First-principles data

According to OFR2, orthorhombic Pt2Ge3 [Pnma, no. 62] has a ΔE_f of -0.42 eV atom⁻¹.
According to r²SCAN, Ag24MnP24S23 [P1] has a ΔE_f of -0.14 eV atom⁻¹.
At the r2SCAN+rVV10 level, cubic CoTe [F-43m, no. 216] shows a ΔE_f of 0.05 eV atom⁻¹. As measured, CoTe (NiAs type, P63/mmc) has a formation enthalpy of -37.6 kJ/mol (298 K).
At the r2SCAN+rVV10 level, monoclinic Hf6ZnN3 [P2_1/m, no. 11] shows a ΔE_f of -1.25 eV atom⁻¹.
According to r2SCAN+rVV10, cubic ordered Ga0.875Al0.125Bi [F-43m, no. 216] has a ΔE_f of 0.01 eV atom⁻¹.
At the r2SCAN+rVV10 level, TlI7 [P-1] shows a ΔE_f of -0.18 eV atom⁻¹.
At the r²SCAN level, monoclinic LaCaN4 [C2, no. 5] shows a ΔE_f of -0.82 eV atom⁻¹.
According to r2SCAN+rVV10, monoclinic B2Te3 [Cc, no. 9] (non-spin-polarized) has a ΔE_f of 0.28 eV atom⁻¹.